Simulation summary

Crystal  Space group  Case  Method  Result
monoclinic HfO2  P2_1/c, monoclinic  (Vac_Hf + H_i) complex, charge -3, C1 symmetry, atom: the defect's H, with 1 O as neighbours  DFT-r2SCAN  distance H···O (to the nearest acceptor that the O-H faces) 1.82 Å; distance O···O (to the nearest acceptor that the O-H faces) 2.74 Å; angle O-H···O (to the nearest acceptor that the O-H faces) 153 degrees
sapphire (Al2O3)  -  (La_Al + H_i) complex, charge +1, C1 symmetry, atom: the defect's H, with 1 O as neighbours  DFT-r2SCAN  distance H···O (to the nearest acceptor that the O-H faces) 1.78 Å; distance O···O (to the nearest acceptor that the O-H faces) 2.56 Å; angle O-H···O (to the nearest acceptor that the O-H faces) 133 degrees
HfZrO4  Pc  interstitial H, polar orthorhombic phase, Hf and Zr in alternate (001) planes, charge +1, C1 symmetry, atom: the defect's H, with 1 O, 1 Zr and 1 Hf as neighbours  DFT-r2SCAN  distance H···O (to the nearest acceptor that the O-H faces) 1.99 Å; distance O···O (to the nearest acceptor that the O-H faces) 2.73 Å; angle O-H···O (to the nearest acceptor that the O-H faces) 131 degrees
hexagonal La2O3  P-3m1  N on O's site next to interstitial H, charge 0, at a 6-fold site of O, C3v symmetry  DFT-r2SCAN  distance H···O (to the nearest acceptor that the defect's H faces) 2.553 Å; bond length N-H (at the defect) 1.021 Å; net spin moment 0 μB